Calculated properties

crystal	space group	system	method	remark	formation energy of a close antisite pair [eV]
Cu4SiP8	I41/a	Cu–Si antisite pair, charge: 0	DFT-r2SCAN	-	3.03
barium iridium oxide (Ba2IrO5)	Pnma	Ba–Ir antisite pair, charge: 0	DFT-r2SCAN	ends as another defect, in which an exchanged atom lies far from the site that it was given	6.31
barium zirconium titanium oxide (Ba8ZrTi7O24)	I4mm	Ti–Zr antisite pair, charge: 0	DFT-r2SCAN	-	0.00
Ba2LuTaO6	Fm-3m	Lu and Ta on each other's sites, charge: 0	DFT-r2SCAN	-	1.61